Simulation summary

We ran RPBE on rescaled PBEsol geometries on the close-packed step with a triangular microfacet (type B) between (111) terraces of cubic nickel in Fm-3m (vicinal model: unreconstructed (331), single-height steps, terrace width = 5.0 Å) (remark: such dipoles came out smaller than the few measured ones) and found that its step dipole moment per repeat unit (positive when it reduces the work function) is 0.145 D. When the step along [1-10] on the (110) surface of Ir in Fm-3m (unreconstructed, one layer high, from the vicinal (7 7 -1) surface with terraces 13.4 Å wide) is calculated with r2SCAN+rVV10 on rescaled PBEsol geometries (remark: run without spin, though a magnetic state lies lower; rough, as it depends on the slab's thickness; such dipoles came out smaller than the few measured ones), the step dipole moment per repeat unit (positive when it reduces the work function) is -0.059 D. We ran DFT-PBEsol on the step along [1-12] on the (110) surface of Rh in Fm-3m (unreconstructed, one layer high, from the vicinal (5 3 -1) surface with terraces 4.4 Å wide) (remark: rough, as it depends on the slab's thickness; such dipoles came out smaller than the few measured ones) and found that its step dipole moment per repeat unit (positive when it reduces the work function) is -0.021 D.